Calculated properties

When a (001) film of MgY2Se3 (about 9 Å thick (on the ordered crystal's own axes)) is calculated with PBEsol+SOC, the work function is 2.41 eV.
When the Sc$_{3}$HfC$_{2}$Sb$_{2}$(11$\bar{2}$0) surface in P3m1 (8.4 Å thin film) is calculated with DFT (PBEsol) (remark: doubtful: this method may have relaxed the cell to another structure than the given one), the work function is 3.49 eV.
When the (100) facet of Ti$_{2}$IrGe$_{2}$ (titanium iridium germanide) in P4/mnc (6.4 Å thin film) is calculated with DFT (PBEsol), the work function is 3.89 eV.
When the (11$\bar{2}$0) facet of Ti-W-Ru compound Ti$_{3}$WRu$_{4}$ in R$\bar{3}$m (8.6 Å thin film) is calculated with HSE12s, the work function is 4.68 eV.